optPBE-vdW predicts that MoCo$_{2}$NiAl$_{2}$ in I4mm, no. 107 has an E$_{form}$ of -0.40 eV per atom. rSCAN predicts that MgZr$_{2}$Rh in P4mm, no. 99 has an electronic DOS in a window of about ±0.2 eV centered on the Fermi energy of 0.469 states/eV per atom and a ⟨v$_{F}$⟩ of 4.208 10⁵ m/s.